Computed values

PET-MAD-S 1.6+D3(BJ) (machine-learned potential) gives ordered HgSe0.5S0.5 (space group P-4m2) (on the lattice of Cd2SeS) a bulk modulus of 61 GPa.
EAM (force field) predicts that Zr2PdNi (space group P4/mmm) (remark: doubtful: it relaxed to a cell whose proportions differ from the given one's by over 8%) has a bulk modulus of 136 GPa.
GGA-PBEsol gives YSi2TaO8 (space group I-4m2) a bulk modulus of 215 GPa.
PET-OMat-S (machine-learned potential) gives TaCu2Al (space group P4mm) a bulk modulus of 145 GPa.
rigid-ion Morse (force field) gives cubic perovskite barium titanate (at 3 GPa) a bulk modulus of 177 GPa. Experiment gives BaTiO3 (cubic perovskite, Pm-3m) at ambient pressure a bulk modulus of 200 GPa.
GGA-PBEsol gives PbGeSeTe (space group P4/mmm) a bulk modulus of 50 GPa.
MACE-MPA-0 (machine-learned potential) predicts that Eu2OTe (space group R-3m) has a bulk modulus of 57 GPa.
MACE-MPA-0 (machine-learned potential) gives Pb2MgMoO6 (space group C2/m) a bulk modulus of 130 GPa.